formula, symmetry, system, functional, d_NN(Ni–As) at q = 0 [angstrom], Ni dopant offset from the lattice site at q = 0 [angstrom], d_NN(Ni–As) at q = -1 [angstrom], Ni dopant offset from the lattice site at q = -1 [angstrom], d_NN(Ni–As) at q = -2 [angstrom], Ni dopant offset from the lattice site at q = -2 [angstrom]
zinc-blende AlAs, F-43m, Ni on Al's site, HSE06 hybrid DFT, 2.39, 0.07, 2.40, 0.12, 2.36, 0.04